{"compound": "tetragonal Mn4NbP2", "space_group": "P4_2/mnm, No. 136", "method": "HSE", "DOS within ~0.4 eV of E_F [states/eV per atom]": 0.588}
{"compound": "tetragonal As4Pd3Sr2Ti", "space_group": "P-4m2, No. 115", "system": "barium on the strontium site, 10% Ba-doped", "method": "TM", "DOS within ~0.4 eV of E_F [states/eV per atom]": 0.468}